{"compound": "MgMoO4", "space_group": "I4_1/a", "lab value": "MgMoO4 (C2/m): static permittivity 7.07 (ceramic, at microwave frequency)", "method": "PBEsol", "ε_s": 19}
{"compound": "ZrRu2Zn", "space_group": "P4/mmm", "method": "r2SCAN", "E_f [eV/atom]": -0.3}